DFT results

clean W(110) surface, surface W atom (bonded to 10 W, and to Mo of the adsorbate; level with the adsorbate-free surface's top heavy atom; one of 2 alike) beside reacted MoCl5 (split into Cl2Mo (on W) and 3 × Cl (on W)), surface concentration Γ = 0.88 nm⁻²; RPBE ΔSCF on r2SCAN+rVV10 geometries (remark: its lab check passed, but had no case like this; other products may be lower); E$_{B}$(W 4f7/2) (E$_{F}$ = 0, calibrated to one experimental line) 31.07 eV; W 4f7/2 chemical shift referenced to the substrate's own W 4f7/2 line -0.32 eV
an extra Ag atom in amorphous SiO2, charge +2, Fermi level at mid-gap, mean over cells' lowest sites; PBEsol on r2SCAN geometries (remark: not checked against measurements; a learned potential made the glass; charge or spin leaves the guest in some cells; an electronic state is unsure); solution energy relative to bulk Ag 5.67 eV; E$_{sol}$ (ref. free Ag atom) 2.59 eV
pristine (111) face of Cu$_{2}$O, ordered monolayer of the sulfonic acid C8H18O3S (R-SO3H → RSO3* + H*, R = octyl, H* on a surface anion), 3.23 × 10¹⁴ molecules/cm², 1 per cell; r2SCAN+rVV10 on rev-vdW-DF2 geometries (remark: not checked against measurements; a non-stoichiometric surface may be more stable; includes a rearrangement of the surface); ΔE$_{rxn}$ per molecule (vs uncoated surface + gas, negative if favourable) -2.83 eV
monoclinic gallia, F$_\text{O}$–N$_\text{O}$, charge +1, spin 1/2, on the O site with 3 Ga at a mean 1.91 Å and the O site with 3 Ga at a mean 1.87 Å, about C1 symmetry, nucleus: Ga with 4 O at 1.83 to 1.89 Å, 3.41 Å from the atom with the most spin; HSE; ⁶⁹Ga nuclear quadrupole coupling eQV_zz/h 19.7 MHz; EFG asymmetry parameter η 0.55; spin-up minus spin-down electron count in the atom's Voronoi cell -0.001 electrons; p-orbital spin population in the atom's PAW sphere -0.001 electrons
a-In$_{2}$O$_{3}$, In atom (bonded to 5 O; 2.61 Å from the defect) at an O vacancy (charge +2; the missing O was bonded to 3 In; nearest metals In at 2.2 Å, In at 2.4 Å, In at 2.6 Å, In at 3.2 Å and In at 3.6 Å); HSE06 on r2SCAN geometries (remark: such values missed their lab check, which had only other elements; a learned potential made the glass); quadrupole coupling constant C_Q of ¹¹⁵In 375 MHz
Mo(110) with adsorbed MoF$_{5}$; optB88-vdW//rev-vdW-DF2 (remark: the same calculation in rev-vdW-DF2 missed its lab check on binding energies; some starts fell apart, so it may be short-lived); adsorption Gibbs free energy ΔG$_{ads}$(T, p) at T = 200 °C and p = 10 Pa, harmonic approximation -2.62 eV; adsorption Gibbs free energy ΔG$_{ads}$(T, p) at T = 300 °C and p = 10 Pa, harmonic approximation -2.33 eV; adsorption Gibbs free energy ΔG$_{ads}$(T, p) at T = 400 °C and p = 10 Pa, harmonic approximation -2.04 eV
wurtzite-structure GaN with 8.33% of its cation sites occupied by In, film orientation (0001), 0% biaxial strain, Ga$_{44}$In$_{4}$N$_{48}$ simulation cell, one quasi-random structure; GGA-PBEsol (remark: the same calculation in r2SCAN+rVV10 missed its lab check); ε$_{∞}$,⊥ 6.06; ε$_{zz}$^∞ (z ∥ c) 6.25
low-density a-InGaZnO$_{4}$ (ρ = 5.53 g/cm³), O atom (bonded to 2 In and 1 Zn; to 3 In and 1 Zn without the defect; 3.89 Å from the defect) at an O vacancy (charge +2; the missing O was bonded to 2 In, 1 Ga and 1 Zn; nearest metals Ga at 2.0 Å, Zn at 2.0 Å, In at 2.2 Å, In at 2.7 Å and In at 2.8 Å); r²SCAN (remark: not checked against measurements; a learned potential made the glass; without the cell's charged background, about 0.2 eV higher per unit of positive charge; with the core hole its sign may differ); O 1s binding energy shift in the initial-state approximation, relative to the O mean in the pristine film 0.26 eV; O 1s binding energy shift in the initial-state approximation, relative to the same atom without the defect 0.01 eV
adlayer of Cp on Ni/Si-terminated NiSi(010) (axes b < a < c), 1.16 nm² surface supercell; rev-vdW-DF2 (remark: a forced packing, past saturation); work function at a coverage of 4.3 per nm² 3.81 eV; q$_{Bader}$ per adsorbate (average, 4.3 nm⁻²) -0.96 e
ring fragment cyclo[C(C(C)(CH$_{3}$))CHCHC(CH)CHCH] adsorbed on the Ru(10-11) facet; rev-vdW-DF2; nearest surface Ru distance from adsorbate C 2.03 Å; maximum C–C bond distance in the adsorbate 1.51 Å
P-doped amorphous SiO2 (PSG) with eight Si atoms for every P atom (simulation cell Si$_{32}$P$_{4}$O$_{74}$), reaction P=O + H2O → P(OH)-OH of one molecule with one P=O bond, for one 1.45 Å P=O bond chosen for a low-energy transition state, attacked P bonded to 4 O, double-bonded O to 1 P; PBE0-D3(BJ) on r2SCAN+rVV10 geometries (remark: the same calculation in r2SCAN+rVV10 missed its lab check on reaction energies; the glass is a bond-switching model); Δ$_{r}$E relative to the infinitely separated molecule and glass, negative if exoergic -0.05 eV
ZrO$_{2}$:Al (Pca2₁, 6.25% cation-site substitution, 1.56% of O sites vacant for charge balance), epitaxially strained to the (111) plane of the polar phase at +2% biaxial strain, in its own lowest-energy orientation, single Zr$_{30}$Al$_{2}$O$_{63}$ SQS; r2SCAN+rVV10 (remark: not checked against measurements; the polar phase is strongly distorted; the best-oriented polar phase is strongly distorted); energy difference from the polar Pca2_1 film, E − E$_{film}$(Pca2_1) 0.0 meV per formula unit
the gas-phase reaction P(tBu)3 → PH(tBu)2 + Me2C=CH2; CCSD(T)//PBE0-D3(BJ) (remark: not checked against measurements); one-step enthalpy of the transition state relative to the reactants at 298 K 279.6 kJ mol⁻¹
reaction Si$_{2}$H$_{3}$(g) → SiH$_{2}$(g) + SiH(g), parent molecule: disilenyl radical; PBE0-D3(BJ)//ωB97X-D3(BJ) (remark: not checked against measurements); BDE at 0 K 2.68 eV
zinc(II) selenide (ZnSe) in F-43m, I_Se at the ISF on the (111) plane, charge state +1; PBEsol on r2SCAN geometries (remark: not checked against measurements); dopant segregation energy at the site closest to the fault plane, taken from the side of the polar fault with the lower dopant energy, negative values meaning segregation is favored -0.013 eV; minimum segregation energy over sites near the planar fault, for the side of the polar fault on which the defect has the lower energy, negative if bound to the fault -0.014 eV
indium(III) arsenide (InAs), point defect Se$_\text{As}$, +1 charge state, 1 × 10²⁰ defects per cm³, at 300 K within the relaxation time approximation, excluding scattering by free carriers; r2SCAN + T-matrix and Boltzmann transport (remark: this method missed its lab check on dopants that give free carriers; the defect's scattering is probably a little low; the host's gap nearly or wholly closes in this functional); frequency below which phonons contribute 50% of κ$_{L}$ 1.1 THz; phonon mean free path ℓ at which the normalised accumulated κ is 50% 390 nm